DFT results

According to LDA, a nanosheet of GeSb2Se4 in R3m, rhombohedral (2-layer) (remark: doubtful) has a work function φ of 4.70 eV.
At the PBEsol level, B substituting for Si (site 2 of 3) in SnSi5Ge6 in Pmm2 (1 in 10) shows a unit-cell parameter a of 3.914 Å, a unit-cell edge length b of 11.86 Å, a unit-cell parameter c of 5.596 Å, an avg. dopant–NN distance (4 neighbors) of 2.128 Å and a volumetric strain based on volume per atom of -3.601 %.
At the PET-OMAD-S (machine-learned potential) level, ordered WGe0.5Si1.5 in Amm2, orthorhombic shows a bulk elastic modulus of 208 GPa.
According to r2SCAN+rVV10, the (100) surface plane of titanium silicide (TiSi) in Cmmm, orthorhombic (t_film = 5.4 Å) has a N(E) within ~0.2 eV of E_F of 0.755 states/eV per atom.
At the PBEsol level, phosphorus-site tellurium in ordered AlP0.5As0.5 in P-4m2, tetragonal (1-in-8 replacement) (remark: doubtful: it includes the strain energy of another functional's geometry) shows an energy of substitution of 1.33 eV.
At the optB86b-vdW level, tantalum rhenium sulfide (TaReS4) in Pm, monoclinic (remark: doubtful: it includes the strain energy of another functional's geometry) shows a formation enthalpy of -1.04 eV per atom.
According to LDA, Cd substituting for In (site 1 of 4) in In4As3Sb in R3m (6.25% Cd) (remark: doubtful: the moment doesn't fit the electron count, so bands are partly filled on this k-mesh) has a total magnetization of the cell of 0.616 Bohr magnetons and a largest atomic spin magnetic moment of 0.141 Bohr magnetons.
At the LDA level, magnesium zinc aluminum oxide (MgZnAl4O8) in F-43m, cubic shows a G_H of 106.9 GPa, an isotropic Young's modulus in the Voigt–Reuss–Hill (VRH) scheme of 274.2 GPa, an ω_max(Γ) of the simulation cell of 767.0 cm-1, a ΔE_mix vs. Fd-3m MgAl2O4 and Fd-3m ZnAl2O4 of -1.688 meV per atom, a VRH Poisson's ratio of 0.282 and a v_L (polycrystal) of 9.162 km s⁻¹.